| formula | space group | case | theory | d_Ru–Ge (4 nearest Ge) [angstrom] | Ru–Ge stretching force constant for the 4 nearest Ge neighbors [eV/Å²] |
|---|---|---|---|---|---|
| diamond-cubic Ge | Fd-3m | Ru on Ge's site, neutral | r2SCAN meta-GGA | 2.37 | 9.8 |